Simulation summary

monoclinic SrCa4CdS6 (C2/m), at the lattice parameters of SrCa4CdSe6 by HISS+SOC -> calculated band gap 3.7 eV
keutschite (AgCu2AsS4) by HSE06 -> calculated minimum direct band gap 1.454 eV, orientationally averaged effective hole mass (harmonic average) 0.388 m_e
tetragonal Ca6MgCd3In2 (I4mm) by LDA (remark: doubtful: it includes the strain energy of another functional's geometry) -> E_form -0.4 eV/atom
PtLiAgSb (F-43m), on the lattice of PtPdAgSb by r²SCAN -> frequency of the lowest Γ-point optical mode (negative values denote imaginary frequencies) 92.29 cm⁻¹
orthorhombic BeCdSSe (Pmm2) by HSE06 (remark: doubtful: it includes the strain energy of another functional's geometry) -> E_form -0.8 eV/atom
D019 YAl3 (P63/mmc) by MS0 (remark: doubtful) -> D(E) averaged from about 0.2 eV below to about 0.2 eV above EF 0.302 states/eV per atom
tetragonal Sr4SbPBr2 (I-4m2) by GGA-PBEsol -> average volume per atom 33 A^3/atom
rhombohedral MgCdZn3Se5 (R3m) by HISS+SOC -> calculated band gap 2.4 eV